First-principles data

Formula; System; Method; Remark; ¹⁷⁷Hf isotropic hyperfine parameter a_iso [MHz]; ¹⁷⁷Hf dipolar HFC A_dip (A∥ = A_iso + 2A_dip) [MHz]
monoclinic HfO2; (W_{Hf}–V_{O}) defect complex, charge -1, spin 3/2, on the O site with 3 Hf at a mean 2.08 Å, about C1 symmetry, nucleus: Hf with 6 O at 2.04 to 2.25 Å, 2.95 Å from the atom with the most spin; PBEsol on HSE06 geometries; "hardly checked against measurements for such a metal; the isotropic part lacks core polarization"; -11.8; 0.71